ordered Zr$_{0.25}$Ti$_{0.75}$N (space group Cmmm, no. 65), neutral B at an interstitial site, 32-atom cell, from the pure elements | vdW-DF-cx (remark: doubtful: it includes the strain energy of another functional's geometry) | formation energy E$_{f}$: 4.05 eV
(11-20) Al$_{2}$CS surface (space group R-3m, no. 166), 4.8 Å film | DFT (PBEsol) | WF: 4.09 eV
GeBi$_{2}$SeTe$_{3}$ (space group R3m, no. 160), 2D sheet, 2 layers | rev-vdW-DF2 | ⟨d$_{NN}$⟩: 3.000 Å | vertical distance between the top and bottom atoms: 24.82 Å | mean interlayer spacing ⟨d⟩: 13.84 Å
In2GaAlN4 (space group Pm), neutral H interstitial, 32-atom cell, from the pure elements | DFT (PBEsol) (remark: doubtful: it includes the strain energy of another functional's geometry) | formation energy E$_{f}$: 1.20 eV
In5P3As2 (space group R3m), (11-20) surface, 6.3 Å film | DFT (PBEsol) | surface energy γ: 0.66 J m⁻²
CdHg2S3 (space group Cmc21) | r2SCAN meta-GGA | conduction-band effective mass: 0.06 m0
K$_{2}$La$_{2}$ZrSn$_{3}$O$_{12}$ (space group I4mm, no. 107) | r2SCAN+D3(BJ)-ATM | conduction-band effective mass: 0.42 m0
In$_{2}$GaAs$_{3}$ (space group I-4m2, no. 119) | vdW-DF (remark: doubtful: it includes the strain energy of another functional's geometry) | formation enthalpy: -0.22 eV atom⁻¹